First-principles data

* orthorhombic NbZnAl (Amm2): r²SCAN shear modulus 110 GPa, Young's modulus 268 GPa, Poisson ratio 0.21, density 6.76 g/cm³, hydrostatic bulk modulus 156 GPa, universal anisotropy index 0.03